Calculated properties

According to rev-vdW-DF2, the reaction C2H4* + O* → CH2CH* + OH* on the Ir(100) surface (remark: this method missed its lab check) has an activation barrier from the separately adsorbed reactants of 0.93 eV.

According to optB88-vdW//rev-vdW-DF2, the reaction Co(CH2CHCH2)(CO)3* + H* → Co(CO)3* + CH3CHCH2* on the Co(0001) surface (remark: the same calculation in rev-vdW-DF2 missed its lab check; a ligand is bound by another atom than usual) has an activation barrier from the separately adsorbed reactants of 1.18 eV.

According to RPBE//rev-vdW-DF2, the reaction RhCl3* + B* → RhCl2* + BCl* on Rh(111) precovered with 23.8 B per nm² (surface cell area 1.01 nm²) (remark: the surface itself rearranges; the layer rearranges into a lower form than its reference; an adsorbed state may be short-lived; it may split as it lands; the layer has a lower arrangement that the search missed; the barrier may be too high, as the path starts above the reactants' lowest state) has an activation barrier from the separately adsorbed reactants of 1.44 eV.

At the optB88-vdW//rev-vdW-DF2 level, ZrI4* + AlH2* → AlH2I* + ZrI3* over Al-terminated ZrAl3(110) in the D0_23 structure (remark: the same calculation in rev-vdW-DF2 missed its lab check) shows an activation barrier from the separately adsorbed reactants of 0.86 eV.

At the rev-vdW-DF2 level, the reaction NH3* + O* → NH2* + OH* on Si-terminated Mo5Si3(110) (remark: this method missed its lab check; the barrier may be too low, as DFT didn't follow the whole path) shows an activation barrier from the separately adsorbed reactants of 0.88 eV.

According to r2SCAN+rVV10//rev-vdW-DF2, Al(C2H5)3Cl* + RuCl(CO)3* → Al(C2H5)2Cl* + Ru(C2H5)Cl(CO)3* on RuAl(110) (Al/Ru termination) (remark: the same calculation in rev-vdW-DF2 missed its lab check; a bond is so stretched that an adsorbate may be little more than its pieces; a lower path, on which other bonds change too, may exist; the barrier may be far too high, as the path may not begin at the reactant's lowest pose; only an estimate, as no saddle converged; the slab's lower magnetic state isn't used) has an activation barrier from the separately adsorbed reactants of 2.13 eV.

According to r2SCAN+rVV10//rev-vdW-DF2, the reaction Hf(MeCp)* + H* → Hf* + MeCpH* on Si-terminated HfSi(210) (axes b < c < a) (MeCpH: 1-methylcyclopentadiene) (remark: the same calculation in rev-vdW-DF2 missed its lab check; only an estimate, as no saddle converged) has an activation barrier from the separately adsorbed reactants of 3.18 eV.

At the rev-vdW-DF2 level, the reaction Hf(MeCp)2(NH)* + H* → Hf(MeCp)(NH)* + MeCpH* on Hf/N-terminated HfN(100) (MeCpH: 1-methylcyclopentadiene) (remark: this method missed its lab check; an adsorbate's ring lies on the surface, and has nearly left its metal; the barrier may be far too high, as the path may not begin at the reactant's lowest pose; only an estimate, as no saddle converged) shows an activation barrier from the separately adsorbed reactants of 1.55 eV.

At the RPBE//rev-vdW-DF2 level, the reaction HI* + F* → HF* + I* on Mo(110) precovered with 10.7 F per nm² (1.12 nm² cell) (remark: an adsorbed state may be short-lived; the layer rearranges into a higher form than its reference, and a lower one may exist; the layer has a lower arrangement that the search missed) shows an activation barrier from the separately adsorbed reactants of 0.35 eV and a reverse activation barrier from the separately adsorbed products of 1.42 eV.

At the optB88-vdW//rev-vdW-DF2 level, the reaction Ru(dmbd)(CO)3* + O* → Ru(CH3C(CH2)C(CH2)CH2)(CO)3* + OH* on Ru(10-15) precovered with 5.9 O per nm² (1.69 nm² cell, dmbd: 2,3-dimethylbutadiene) (remark: the same calculation in rev-vdW-DF2 missed its lab check on clean surfaces' barriers; the search may have missed a lower arrangement of the layer) shows an activation barrier from the separately adsorbed reactants of 1.58 eV.

According to r2SCAN+rVV10//rev-vdW-DF2, the reaction of adsorbed NH3 with adsorbed oxygen to form adsorbed NH2 and adsorbed OH on Si/Ti-terminated C54-TiSi2(131), with cell axes ordered a < b < c (remark: the same calculation in rev-vdW-DF2 missed its lab check) has an activation barrier from the separately adsorbed reactants of 1.37 eV.

According to RPBE//rev-vdW-DF2, the reaction NiCl2* + Si* → NiCl* + SiCl* on Ni/Si-terminated NiSi(111) precovered with 2.6 Si per nm² (surface cell area 1.16 nm²) (remark: it may split as it lands) has an activation barrier from the separately adsorbed reactants of 0.43 eV.

According to rev-vdW-DF2, Ni(N,N,N',N'-tetramethylethylenediamine)Cl2* + AlH2* → Ni(N,N,N',N'-tetramethylethylenediamine)Cl* + AlH2Cl* on Al-terminated Ni2Al3(10-11) (tmeda: tetramethylethylenediamine) (remark: this method missed its lab check; a lower path, on which other bonds change too, may exist) has an activation barrier from the separately adsorbed reactants of 0.59 eV.

According to optB88-vdW//rev-vdW-DF2, the reaction Si2H6* + Cl* → SiH3SiH2* + HCl* on Ni-terminated δ-Ni2Si(100) (axes b < a < c) precovered with 5.7 Cl per nm² (1.05 nm² cell) (remark: the same calculation in rev-vdW-DF2 missed its lab check on clean surfaces' barriers; the layer rearranges into a higher form than its reference, and a lower one may exist; it may split as it lands) has an activation barrier from the separately adsorbed reactants of 1.49 eV.

At the RPBE//rev-vdW-DF2 level, the reaction WF6* + Al* → WF5* + AlF* on the W(110) surface (remark: an adsorbed state has a lower form, perhaps behind a barrier; the saddle is only one stage's, and another may be higher; DFT didn't follow the whole path) shows an activation barrier from the separately adsorbed reactants of 0.15 eV.

At the optB88-vdW//rev-vdW-DF2 level, the reaction Cu(P(CH3)3)(acac)* + H* → Cu(P(CH3)3)* + Hacac* on Al/Cu-terminated θ-CuAl2(101) (Hacac: acetylacetone (enol), acac: acetylacetonate) (remark: the same calculation in rev-vdW-DF2 missed its lab check; only an estimate, as no saddle converged) shows an activation barrier from the separately adsorbed reactants of 0.87 eV.

At the r2SCAN+rVV10//rev-vdW-DF2 level, the reaction CH3N(CH)CH2CH(CH3)O* + O* → CH3N(C)CH2CH(CH3)O* + OH* on the Ni(111) surface (remark: the same calculation in rev-vdW-DF2 missed its lab check; only an estimate, as no saddle converged) shows an activation barrier from the separately adsorbed reactants of 0.72 eV.

According to rev-vdW-DF2, the reaction Si2H6* + I* → SiH3SiH2* + HI* on Si-terminated tetragonal MoSi2(112) precovered with 5.6 I per nm² (1.24 nm² cell) (remark: this method missed its lab check on clean surfaces' barriers; the surface itself rearranges; the layer rearranges into a higher form than its reference, and a lower one may exist; the search may have missed a lower arrangement of the layer) has an activation barrier from the separately adsorbed reactants of 1.32 eV, a reverse activation barrier from the separately adsorbed products of 0.84 eV and an energy of the transition state less that on the clean surface, both relative to the gas of 1.31 eV.

At the RPBE//rev-vdW-DF2 level, Si3H8* + Cl* → SiH3SiH2SiH2* + HCl* on Si-terminated NiSi2(111) with a Cl precoverage of 8.7 per nm² (surface cell area 1.15 nm²) (remark: the surface itself rearranges; the layer rearranges into a higher form than its reference, and a lower one may exist; the barrier may be too high, as the path starts above the reactants' lowest state; only an estimate, as no saddle converged) shows an activation barrier from the separately adsorbed reactants of 3.28 eV and a reverse activation barrier from the separately adsorbed products of 2.39 eV.

At the optB88-vdW//rev-vdW-DF2 level, the reaction Pt(CH2CHCH2)2* + O* → Pt(CH2CHCH2)(CH2CCH2)* + OH* on the Pt(111) surface (remark: the same calculation in rev-vdW-DF2 missed its lab check) shows an activation barrier from the separately adsorbed reactants of 1.36 eV.